tetragonal Sn$_2$Pb$_4$CaSrTe$_8$ (I4/mmm, no. 139)
functional: HSE
theoretical E$_{gap}$: 1.15 eV

orthorhombic CoRh$_5$Mo$_2$ (Amm2, no. 38), neutral Mo vacancy defect (Vac$_{\mathrm{Mo}}$) (site 2 of 2), 32-atom simulation cell
functional: GGA-PBEsol
remark: doubtful
density of states within about 0.4 eV of the Fermi energy: 0.872 states/eV per atom
spin polarization near the Fermi level: -1.67 %
total spin magnetic moment of the cell: 0.427 μ_B
maximum site-projected spin moment: 1.020 μ_B

orthorhombic Hg$_3$SeTe$_2$ (Imm2, no. 44), Au incorporated on the Hg sublattice (Au$_{\mathrm{Hg}}$) (next to 2 Se and 2 Te), 1 out of 15
functional: r²SCAN
substitution energy E$_{sub}$: 0.85 eV

α-CuAlBr4 (P-42c), (101) surface, 5.0 Å film
functional: GAM
VBM depth below vacuum: 6.04 eV

Ni3In7 (Im-3m), neutral In vacancy (4-fold site), 40-atom cell
functional: r²SCAN+rVV10
density of states within about 0.4 eV of the Fermi energy: 0.355 states/eV per atom

monoclinic K$_3$BAs$_2$ (C2/c, no. 15), (110) surface plane, 6.3 Å slab
functional: LDA
theoretical E$_{gap}$: 1.09 eV

olivine-type CoPO$_4$, Ni incorporated on the Co sublattice (Ni$_{\mathrm{Co}}$), with 12.5% nickel
functional: r²SCAN
remark: not the ground state; doubtful: two programs disagree under PBEsol
total spin magnetic moment of the cell: 29 μ_B

tetragonal Ga$_6$NiCa (P4/mmm, no. 123), neutral Ga vacancy defect (Vac$_{\mathrm{Ga}}$) (9-fold site), 32-atom simulation cell
functional: r²SCAN
density of states within about 0.4 eV of the Fermi energy: 0.293 states/eV per atom

orthorhombic Al$_4$CO$_4$ (Cmc2$_1$, no. 36), S incorporated on the O sublattice (S$_{\mathrm{O}}$) (site 2 of 3), with 12.5% sulfur
functional: HSE
lattice parameter a: 5.884 Å
cell parameter along the b axis: 8.649 Å
cell parameter along the c axis: 9.247 Å
doped-site bond distance d$_{avg}$, averaged over the 3 nearest neighbours: 2.191 Å
relative variation of the volume per atom: 5.346 %

wolframite-type WMgO$_4$ (P2/c, no. 13), Br incorporated on the O sublattice (Br$_{\mathrm{O}}$) (next to 1 W), 1 out of 16
functional: GGA-PBEsol
total spin magnetic moment of the cell: 1 μ_B

rhombohedral Ti$_2$WZr$_2$C$_5$ (R$\bar{3}$m, no. 166), Si incorporated on the C sublattice (Si$_{\mathrm{C}}$) (next to 6 Ti), 1 out of 20
functional: r²SCAN
substitution energy E$_{sub}$: 2.86 eV

tetragonal Nb$_2$TiGe$_2$ (P4/mbm, no. 127), (100) surface plane, 13.5 Å slab
functional: vdW-DF3-opt2
remark: doubtful: it includes the strain energy of another functional's geometry
surface energy γ: 2.62 J m⁻²